Computed values

1. α-Ti (P63/mmc), at 2 GPa: MEAM (force field) H − H(P6/mmm) -145.3 meV atom⁻¹